Simulation summary

According to optB88-vdW, MoTaN2 in Imm2, #44 has a cell volume per atom of 11 Å³/atom.
At the DFT (PBE) level, Al2PSb in R3m, #160 shows a lowest Γ-point phonon frequency excluding acoustic modes (imaginary reported as negative) of 74.76 1/cm.
According to DFT (r2SCAN), V3Sb2 in R-3m, #166 (-1% biaxial strain in the (0001) plane) has an a-axis length of 5.436 Å, a unit-cell parameter c of 20.56 Å, a D_calc of 7.505 g/cm^3, an average nearest-neighbour interatomic distance of 2.643 Å, a minimum first-shell coordination distance d_min of V of 2.583 Å and a distance from V to its farthest first-shell neighbor of 2.853 Å. As measured, unstrained V3Sb2 (Fe3Sn2 type, R-3m) has a = 5.551, c = 20.35 Å (X-ray diffraction) and a density of 7.27 g/cm³ (X-ray density, X-ray diffraction).
At the DFT (r2SCAN) level, NiTi2Si6 in I4/mmm, #139 shows a cell volume per atom of 15 Å³/atom.
At the WC level, CrW3C2N2 in Fmm2 (remark: doubtful: it includes the strain energy of another functional's geometry) shows an E_f of -0.4 eV/atom.
At the PBE0@PBE level, Ba2PbP2 in Cmc21 (on the lattice of Ba2PbAs2) shows a calculated band gap Eg of 1.2 eV.
According to DFT (PBEsol), AlGaAu6F12 in R-3m, #166 has an a-axis length of 6.455 Å, a unit-cell parameter c of 23.18 Å, a D_calc of 8.974 g/cm^3, an average nearest-neighbour interatomic distance of 2.035 Å, a minimum first-shell coordination distance d_min of Ga of 1.900 Å and a distance from Ga to its farthest first-shell neighbor of 1.900 Å.
At the DFT (PBE) level, InSc4YN6 in Cm, #8 shows a directionally averaged hole effective mass (harmonic mean) of 0.631 m_e.